Formula	Symmetry	System	Theory	Change in net magnetic moment per vacancy [μ_B]
GdRh	Pm-3m, no. 221	neutral rhodium vacancy	r²SCAN	1.22
NaAg3O2	Ibam	neutral O vacancy	r²SCAN	0.00
FeNi2O4	Fd-3m, no. 227	neutral oxygen vacancy	r²SCAN	-2
AlMgO4Sc	R3m, no. 160	neutral oxygen vacancy	HSE	0.00
BaO4Pb3	P-3m1, no. 164	neutral oxygen vacancy	r²SCAN+rVV10	0.00
rock-salt TaC	Fm-3m	neutral C vacancy	r²SCAN	0.00
AlCa3N3	P21/c, no. 14	neutral nitrogen vacancy	r²SCAN	1
AgBHg2Se4	I-4, no. 82	neutral mercury vacancy	r²SCAN+rVV10	0.00